the (001) MoW2 surface (#69) (slab: large) was studied in RPBE, where its adsorption energy of F by RPBE equals -1.08 eV. the (51-2) Ga7Ni4La3 surface (#12) (no spin) was studied in r2SCAN+rVV10, where its work function equals 3.36 eV.